Calculated properties

Calculations on CrFe2Ir (I4/mmm, #139) with DFT-r2SCAN yield a Cr–Ir nearest-neighbor distance of 2.64 angstrom and a first-neighbor distance r(Fe–Fe) of 2.64 angstrom.